Calculated properties

Ta at the Σ5(001) twist GB in fcc Cu (1.56 solute atoms per nm²) was studied in r2SCAN (remark: this method missed its lab check), where its segregation energy from its most stable site in bulk Cu (negative if bound) (most stable site) equals -0.49 eV.

C diffusion along the coincidence interface of Cu(111) with bcc Ta(110) (matched at 14:10 surface cells, rotated by 10.2°, Ta strained by 3.1% and -2.7%) was studied in PBEsol (remark: the same calculation in r2SCAN missed its lab check; an idealized interface; may depend on the cell's width; the defect probably lies lower away from the interface), where its segregation energy from its most stable site in bulk Cu (negative if bound) equals -3.23 eV.

Within PBEsol, Pd diffusion along the coincidence interface of Cu(111) with N-terminated TiN(111) (matched at 4:3 surface cells, rotated by 30°, TiN strained by -2.4% and -2.4%) (remark: the same calculation in r2SCAN missed its lab check; an idealized interface) is found to have a segregation energy from its most stable site in bulk Cu (negative if bound) of -0.02 eV.

Si diffusion along the coincidence interface of Cu(111) with Si-terminated 3C-SiC(111) (matched at 13:9 surface cells, rotated by 13.9°, SiC strained by -1.4% and -1.4%) was studied in r2SCAN (remark: this method missed its lab check; an idealized interface), where its segregation energy from its most stable site in bulk Cu (negative if bound) equals -0.34 eV.

interfacial diffusion of Al at the Cu(111)/Mo(110) coincidence interface (matched at 10:8 surface cells, rotated by 5.3°, Mo strained by 0.3% and -1.7%) was studied in RPBE (remark: the same calculation in r2SCAN missed its lab check; an idealized interface), where its segregation energy from its most stable site in bulk Cu (negative if bound) equals -0.29 eV.